GGA-PBEsol gives In2AlGaN4 (space group #8) (-1% isotropic strain within the (100) plane) an electron band mass of 0.12 m0. GLLB-SC predicts that 6H-SiC has an electron band mass of 0.61 m0. In experiments on SiC (P63mc), the electron mass is 0.61 m_e (6H). r²SCAN gives K3TaNb2O9 (space group #8) an electron band mass of 0.54 m0. LAK predicts that Sn3SiSe8 (space group #164) has an electron band mass of 0.40 m0. PBE+D3 predicts that Mg3Zn5S4Se4 (space group #6) (uniaxial strain ∥ [010]: +1.5%) has an electron band mass of 0.16 m0. optB88-vdW gives CsKHCl (space group #99) (uniaxial strain ∥ [001]: +2.4%) an electron band mass of 0.87 m0. r²SCAN gives Si2CGe (space group #122) an electron band mass of 0.25 m0. GLLB-SC gives Zn6SSe3Te2 (space group #156) an electron band mass of 0.11 m0.